First-principles data

We ran r2SCAN meta-GGA on a complex of a Ge substitutional on Ga and a Li substitutional on Ga in α-GaN (charge -1, Cs symmetry, local vibrational mode: the 4th highest of 8, mainly a stretch of N-Li, in a phonon gap) (remark: its lab check passed, but had no case like this) and found that its isotope shift of the harmonic wavenumber (⁶Li in place of ⁷Li at the defect's Li) is 11.2 cm-1 and its isotope shift of the harmonic wavenumber (¹⁵N in place of ¹⁴N at an N 2.02 Å from the defect's Li) is -5.6 cm-1.

When a complex of substitutional Pt and a H interstitial in c-Si (charge +1, Cs symmetry, local vibrational mode: the highest of 2, mainly a stretch of Pt-H) is calculated with r2SCAN meta-GGA (remark: the structure may be metastable in r2SCAN; may depend on the cell's size and k-points), the isotope shift of the harmonic wavenumber (D in place of the defect's H) is -514.7 cm-1 and the harmonic H/D wavenumber ratio (D in place of the defect's H) is 1.410.

We ran r2SCAN meta-GGA on a complex of a C substitutional on O and a K interstitial in α-quartz SiO2 (space group P3_221) (charge 0, C1 symmetry, local vibrational mode: the highest of 2, in a phonon gap) (remark: its lab check passed, but had no case like this) and found that its isotope shift of the harmonic wavenumber (¹³C in place of ¹²C at the defect's C) is -29.0 cm-1.

When a N interstitial in monoclinic ZrO2 (charge +3, C1 symmetry, local vibrational mode: the highest of 3, mainly a stretch of O-N) is calculated with r2SCAN meta-GGA (remark: its lab check passed, but had no case like this), the isotope shift of the harmonic wavenumber (¹⁵N in place of ¹⁴N at the defect's N) is -24.4 cm-1 and the isotope shift of the harmonic wavenumber (¹⁸O in place of ¹⁶O at an O 1.26 Å from the defect's N) is -24.9 cm-1.

We ran r2SCAN meta-GGA on a complex of a Ge substitutional on Si and a H interstitial in 4H-SiC (space group P6_3mc) (4H polytype, charge +1, Cs symmetry, local vibrational mode: the 2nd highest of 2, a bend or wag of H across its bond to C) and found that its isotope shift of the harmonic wavenumber (³⁰Si in place of ²⁸Si at a Si 1.78 Å from the defect's H) is -3.3 cm-1.

We ran r2SCAN meta-GGA on a complex of a N substitutional on O and a H interstitial in monoclinic HfO2 (charge +2, at a 3-fold site of O, C1 symmetry, local vibrational mode: the 2nd highest of 3, a bend or wag of H across its bond to N) and found that its isotope shift of the harmonic wavenumber (D in place of the defect's H) is -384.0 cm-1, its harmonic H/D wavenumber ratio (D in place of the defect's H) is 1.357, its isotope shift of the harmonic wavenumber (¹⁵N in place of ¹⁴N at the defect's N) is -2.1 cm-1 and its isotope shift of the harmonic wavenumber (¹⁸O in place of ¹⁶O at an O 1.49 Å from the defect's N) is -2.8 cm-1.

When a complex of a N substitutional on O and a Si substitutional on Ga in InGaZnO4 (space group P2/m) (Ga and Zn ordered in rows, charge +1, C1 symmetry, local vibrational mode: the 4th highest of 4) is calculated with r2SCAN meta-GGA (remark: its lab check passed, but had no case like this), the isotope shift of the harmonic wavenumber (³⁰Si in place of ²⁸Si at the defect's Si) is -6.1 cm-1, the isotope shift of the harmonic wavenumber (¹⁵N in place of ¹⁴N at the defect's N) is -5.8 cm-1 and the isotope shift of the harmonic wavenumber (¹⁸O in place of ¹⁶O at an O 1.69 Å from the defect's Si) is -22.4 cm-1.

When a complex of a Be substitutional on Ga and a H interstitial in monoclinic Ga2O3 (charge +1, at a 4-fold site of Ga, C1 symmetry, local vibrational mode: the 2nd highest of 3, a bend or wag of H across its bond to O) is calculated with r2SCAN meta-GGA (remark: a nearby empty level may soften the modes too much), the isotope shift of the harmonic wavenumber (¹⁸O in place of ¹⁶O at an O 0.97 Å from the defect's H) is -1.8 cm-1.